Al₉O₁₂(NO₂)F₂ (P1) | r²SCAN+rVV10 | shear modulus 53 GPa | Young's modulus 132 GPa
intermetallic Ni₂PdSn₄ (R3̄m) | r2SCAN | shear modulus 49 GPa | Young's modulus 129 GPa
Si₃Se₅S (P4₂/m) | r2SCAN | shear modulus 3 GPa | Young's modulus 9 GPa
calcium bismuth oxide (CaBi₃O₆) (R3̄) | r2SCAN | shear modulus 35 GPa | Young's modulus 91 GPa
NaLiMgSiS4 (Pc) | r²SCAN+rVV10 | shear modulus 15 GPa | Young's modulus 40 GPa
TbFeO₃ (terbium orthoferrite) (R3c) | r²SCAN+U | shear modulus 73 GPa | Young's modulus 190 GPa
potassium barium vanadium arsenide (KBa₃VAs₄) (P4̄3n) | r2SCAN | shear modulus 15 GPa | Young's modulus 40 GPa
LuSi3O (P-3m1) | r²SCAN+rVV10 | shear modulus 71 GPa | Young's modulus 176 GPa